When the point defect Vac<sub>S</sub><sup>0</sup> (site 3 of 4) in W<sub>2</sub>CrS<sub>4</sub>Se<sub>2</sub> [P3m1, No. 156] (supercell size: 36 atoms) is calculated with r2SCAN meta-GGA (remark: doubtful: the cells may be in different spin or electronic states, so their differences needn't come from the stated change), the calculated gap between filled and empty levels is 0.000 eV.

We ran MS1 on a (100) slab of Hf<sub>4</sub>AlP [I422, No. 97] (t<sub>film</sub> = 9.8 Å) and found that its density of states within about 0.2 eV of the Fermi level is 0.622 states/eV per atom.

When the point defect Vac<sub>Al</sub><sup>0</sup> in TiPdAl [P6<sub>3</sub>/mmc, No. 194] (supercell size: 36 atoms) is calculated with r2SCAN meta-GGA, the mean outward shift of the defect site's first shell of neighbours is -0.136 Å and the largest shift of a host atom is 0.663 Å.

We ran DFT (PBEsol) on the point defect Ru<sub>Mg</sub> in cubic Mg<sub>2</sub>Ge (1 out of 32) (remark: doubtful: the cell isn't fully relaxed) and found that its net spin moment of the cell is 2.311 μB and its largest spin moment on one atom is 0.970 μB.

When the point defect N<sub>i</sub><sup>0</sup> in Sc<sub>2</sub>GaAl<sub>2</sub>N<sub>5</sub> [Imm2, No. 44] (supercell size: 50 atoms) is calculated with RS-DDH (remark: doubtful), the calculated widest gap near the Fermi level is 2.168 eV.

We ran r2SCAN meta-GGA on SrAg<sub>2</sub>Te<sub>2</sub> [P-3m1, No. 164] and found that its mean electron effective mass is 0.14 m_e.

When the point defect Ge<sub>Al</sub><sup>0</sup> in Hf<sub>3</sub>PtAl<sub>3</sub>Ge<sub>2</sub> [P31m, No. 157] (supercell size: 27 atoms) is calculated with r2SCAN meta-GGA, the mean outward shift of the defect site's first shell of neighbours is -0.003 Å and the largest shift of a host atom is 0.217 Å.

We ran SevenNet-l3i5 (machine-learned potential) on a (010) slab of CuGeO<sub>3</sub> [P2<sub>1</sub>/c, No. 14] (t<sub>film</sub> = 10.1 Å) and found that its surface energy is 0.78 J/m2.

We ran HSE06 hybrid DFT on the (110) surface of In3P2Sb [Cmc21] (4.2 Å film) and found that its mean distance to the nearest neighbour is 2.542 Å, its distance between the film's outermost nuclei is 3.207 Å and its shortest distance between two atoms is 2.491 Å.

When Al3P2As [P-4m2] is calculated with r2SCAN meta-GGA, the calculated widest gap near the Fermi level is 1.771 eV and the calculated gap between filled and empty levels is 1.771 eV.

We ran r2SCAN+SOC on the (010) surface of Li3Tl2Br5 [C2/m] (6.3 Å film) (remark: doubtful: it includes the strain energy of another functional's geometry) and found that its surface energy is 0.23 J/m2.

When the point defect As<sub>O</sub> (site 4 of 4) in La<sub>2</sub>ZnO<sub>4</sub> [P-1, No. 2] (1 out of 16) is calculated with HSE06 hybrid DFT, the lattice constant a is 13.94 Å, the lattice constant b is 3.902 Å, the lattice constant c is 9.952 Å, the mean distance from the doped site to its nearest neighbour is 2.363 Å and the change in volume per atom is 2.435 %.